amorphous SiO2 with 4.1 OH/nm², reaction O-H* + Ru(tmm)(CO)3 → O-Ru(CO)3(tmm·H)* (Ru(tmm)(CO)3 = tricarbonyl(trimethylenemethane)ruthenium) at a full inhibitor layer of (tert-butyl)(dimethylamino)dimethylsilane (bound by SiMe2(tBu)(NMe2) + H* → SiC6H15* + C2H7N; 2.1 per nm²), lateral cell area: 1.45 nm²; optB88-vdW//r2SCAN+rVV10 (remark: not checked against measurements; from a constrained structure, not a true saddle; one patch of a glass that a learned potential made; the slab has a lower form); transition-state energy referenced to the reactants at infinite separation: 0.85 eV; barrier height measured from the adsorbed state: 1.75 eV; change in transition-state energy due to the inhibitor (inhibited − uninhibited, most favorable site on each): 0.95 eV